HfMnAl (Imma) (double counting: fixed, bands: r2scan, kelvin: 600) was studied in r²SCAN+DMFT at 600 K with a fixed double counting, paramagnetic, where its DMFT gap in the paramagnetic phase equals 0.0 eV and its largest DMFT instantaneous local moment m_inst along the spin quantisation axis equals 2.37 Bohr magnetons. Within r²SCAN+DMFT at 600 K with a fixed double counting, paramagnetic, Fe₁₅Pt (Pm-3m) (double counting: fixed, kelvin: 600) is found to have a DMFT gap in the paramagnetic phase of 0.0 eV. Within PBEsol+DMFT at 600 K with a fixed double counting, paramagnetic, Nb₆Mo₅Ir (Immm) is found to have a DMFT gap in the paramagnetic phase of 0.0 eV, a mass enhancement m*/m from DFT+DMFT of 1.08, a DMFT Sommerfeld coefficient Cel/T per formula unit of 17.1 mJ/(mol K²), a largest DMFT instantaneous local moment m_inst along the spin quantisation axis of 1.74 Bohr magnetons and a largest dynamically screened local magnetic moment along a single axis in the paramagnetic phase (DMFT) of 0.10 Bohr magnetons. Within r²SCAN+DMFT at 600 K with a fixed double counting, paramagnetic, CaCo₂Ge₂ (I4/mmm) is found to have a DMFT gap in the paramagnetic phase of 0.0 eV, a mass enhancement m*/m from DFT+DMFT of 1.27, a DMFT Sommerfeld coefficient Cel/T per formula unit of 5.3 mJ/(mol K²), a largest DMFT instantaneous local moment m_inst along the spin quantisation axis of 1.38 Bohr magnetons and a largest dynamically screened local magnetic moment along a single axis in the paramagnetic phase (DMFT) of 0.06 Bohr magnetons. Within PBEsol+DMFT at 600 K with a fixed double counting, paramagnetic, MnCo₇ (Im-3m) (double counting: fixed, bands: pbesol, kelvin: 600) is found to have a DMFT gap in the paramagnetic phase of 0.0 eV, a largest dynamically screened local magnetic moment along a single axis in the paramagnetic phase (DMFT) of 3.32 Bohr magnetons and a largest DMFT instantaneous local moment m_inst along the spin quantisation axis of 3.53 Bohr magnetons. Within PBEsol+DMFT at 600 K with U = 6.5 eV and J = 0.93 eV, paramagnetic, NiOsO₄ (Cmmm) (u: 6.5, j: 0.93, double counting: following, bands: pbesol, kelvin: 600) is found to have a DMFT gap in the paramagnetic phase of 0.0 eV, a mass enhancement m*/m from DFT+DMFT of 4.53, a DMFT Sommerfeld coefficient Cel/T per formula unit of 40.8 mJ/(mol K²), a largest dynamically screened local magnetic moment along a single axis in the paramagnetic phase (DMFT) of 1.11 Bohr magnetons and a largest DMFT instantaneous local moment m_inst along the spin quantisation axis of 1.57 Bohr magnetons. Within PBEsol+DMFT at 600 K with a fixed double counting, paramagnetic, Ta₄AlC₃ MAX phase is found to have a DMFT gap in the paramagnetic phase of 0.0 eV, a mass enhancement m*/m from DFT+DMFT of 1.05, a DMFT Sommerfeld coefficient Cel/T per formula unit of 7.0 mJ/(mol K²), a largest DMFT instantaneous local moment m_inst along the spin quantisation axis of 1.66 Bohr magnetons and a largest dynamically screened local magnetic moment along a single axis in the paramagnetic phase (DMFT) of 0.05 Bohr magnetons. Experiment gives it a band gap of 0 eV (β, metallic, no gap). Within r²SCAN+DMFT at 600 K with a fixed double counting, paramagnetic, Sc2Fe3Ir (P63/mmc) (double counting: fixed, bands: r2scan, kelvin: 600) is found to have a DMFT gap in the paramagnetic phase of 0.0 eV, a largest dynamically screened local magnetic moment along a single axis in the paramagnetic phase (DMFT) of 0.97 Bohr magnetons and a largest DMFT instantaneous local moment m_inst along the spin quantisation axis of 2.03 Bohr magnetons. Within r²SCAN+DMFT at 600 K with a fixed double counting, paramagnetic, Ti₃InO (Pm-3m) (double counting: fixed, bands: r2scan, kelvin: 600) is found to have a DMFT gap in the paramagnetic phase of 0.0 eV, a mass enhancement m*/m from DFT+DMFT of 1.47, a long-time μ_loc (DMFT) of 0.43 Bohr magnetons and a DMFT local moment μ_loc (instantaneous) of 1.644 Bohr magnetons. Hf₂Ta₂C₃ (R-3m) (double counting: fixed, bands: pbesol, kelvin: 600) was studied in PBEsol+DMFT at 600 K with a fixed double counting, paramagnetic, where its DMFT gap in the paramagnetic phase equals 0.0 eV, its mass enhancement m*/m from DFT+DMFT equals 1.03, its DMFT Sommerfeld coefficient Cel/T per formula unit equals 3.9 mJ/(mol K²), its largest dynamically screened local magnetic moment along a single axis in the paramagnetic phase (DMFT) equals 0.00 Bohr magnetons and its largest DMFT instantaneous local moment m_inst along the spin quantisation axis equals 1.62 Bohr magnetons. LaCo2Ga (Pmma) was studied in PBEsol+DMFT at 600 K with a fixed double counting, paramagnetic, where its DMFT gap in the paramagnetic phase equals 0.0 eV, its mass enhancement m*/m from DFT+DMFT equals 1.90, its DMFT Sommerfeld coefficient Cel/T per formula unit equals 33.1 mJ/(mol K²), its largest DMFT instantaneous local moment m_inst along the spin quantisation axis equals 1.56 Bohr magnetons and its largest dynamically screened local magnetic moment along a single axis in the paramagnetic phase (DMFT) equals 0.67 Bohr magnetons. Within r²SCAN+DMFT at 600 K with no U on the anions and a fixed double counting, paramagnetic, LaCoSb2 (P4/nmm) (double counting: fixed, bands: r2scan, kelvin: 600) is found to have a DMFT gap in the paramagnetic phase of 0.0 eV and a largest DMFT instantaneous local moment m_inst along the spin quantisation axis of 1.494 Bohr magnetons.